Calculated properties

Calculations on P on N's site next to interstitial H in wurtzite GaN (space group P63mc) (charge 0, spin 1/2, about Cs symmetry, nucleus: Ga with 4 N at 1.91 to 1.96 Å, 4.21 Å from the atom with the most spin, mean of 2 alike) with DD-PBE0 on HSE06 geometries (remark: this charge is never the stable one; the isotropic part lacks core polarization) yield a ⁶⁹Ga isotropic hyperfine coupling of 36.0 MHz and an axial hyperfine coupling constant b of ⁶⁹Ga (with A∥ = a + 2b) of 2.31 MHz.
With DD-PBE0 on HSE06 geometries, we obtain for Ga-site Mg (MgGa) in monoclinic gallium oxide (charge 0, spin 1/2, on the Ga site with 6 O at a mean 2.00 Å, about C1 symmetry, nucleus: Ga with 4 O at 1.81 to 1.92 Å, 1.92 Å from the atom with the most spin) (remark: the isotropic part lacks core polarization) a ⁶⁹Ga isotropic hyperfine coupling of -75.4 MHz and an axial hyperfine coupling constant b of ⁶⁹Ga (with A∥ = a + 2b) of 2.15 MHz.